At the HSE12s level, a (11-20)-oriented trigonal PdNi2InSb surface [P3m1, No. 156] (4.2-Å-thick slab) shows a work function of 4.48 eV.
According to HSE06, the (100) surface of Pt4Ni3Sn [I4/mmm] (9.7 Å film) (remark: doubtful: it includes the strain energy of another functional's geometry) has a surface energy per unit area of 1.57 J/m2.
At the HSE06 level, substitutional Sr on the Rb site (SrRb) (site 1 of 2) in rhombohedral Rb2InBiBr6 [R3, No. 146] (substitution level 1/6) (remark: doubtful: the cells may be in different spin or electronic states, so their differences needn't come from the stated change) shows a calculated widest DOS gap near the Fermi level EF of 1.539 eV and a calculated E_gap (HOMO-LUMO) of 0.405 eV.
According to r2SCAN+D3(BJ), I [C2] has a lattice parameter a of 7.829 angstrom, a b-axis lattice constant of 4.520 angstrom and a c lattice constant of 14.77 angstrom.
According to r2SCAN+rVV10, a (1 1 0)-oriented cubic MgPtNiAl surface [F-43m, No. 216] (17.0-Å-thick slab) has a work function of 4.48 eV.
At the SevenNet-0 (machine-learned potential) level, substitutional Zn on the Ga site (ZnGa) in rhombohedral Mg2RuGa3 [R-3m, No. 166] (substitution level 1/12) shows a ΔE_sub of 0.24 eV.
According to HISS, a 2D form of LiCN4H2O has a calculated widest DOS gap near the Fermi level EF of 6.105 eV and a calculated E_gap (HOMO-LUMO) of 6.105 eV.
At the PBEsol level, substitutional Au on the Ga site (Au_Ga) in hexagonal V2GaC [P63/mmc, No. 194] (substitution level 1/8) shows a ΔE_sub of 0.49 eV.
According to HSE06, monoclinic TiPtS2Se2 [Pm, No. 6] has a calculated widest DOS gap near the Fermi level EF of 1.066 eV and a calculated E_gap (HOMO-LUMO) of 1.066 eV.
At the HSEsol+SOC level, tetragonal scheelite BiVO4 [I41/a] shows a calculated band gap of 3.10 eV.
According to r2SCAN+D3(BJ), Hf5ZrN6 [Cm] has a D(E) averaged from about 0.4 eV below to about 0.4 eV above EF of 0.229 states/eV per atom.
According to LDA, neutral C in an interstitial position (C_i) in cubic Laves phase ScAl2 (Sc-rich limit, 24-atom supercell) (remark: doubtful: it includes the strain energy of another functional's geometry) has a defect formation enthalpy ΔHf of 1.40 eV.